DFT results

When hydrogen adatom on a clean niobium (110) surface (0.81 adsorbates per nm²) is calculated with r2SCAN+rVV10, the shortest bond from adsorbate H to surface Nb is 2.04 Å.